{"formula": "CuCo₃Ti₂", "sg": "R3̄m", "xc": "r²SCAN+SOC", "remark": "doubtful", "density of states within about 0.2 eV of the Fermi energy [states/eV per atom]": 0.942, "maximum local spin moment [μ_B]": 1.552, "maximum absolute local orbital moment [μ_B]": 0.057}
{"formula": "Mg2Hg2ZnSe5", "sg": "R3m", "xc": "DFT-HSE06", "formation energy per atom [eV per atom]": -0.84}